DFT results

compound  space group  system  theory  total magnetic moment per atom [μ_B/atom]
monoclinic CrTe2I  C2/m  sheet, thickness 1 layer  r2SCAN+rVV10  0.75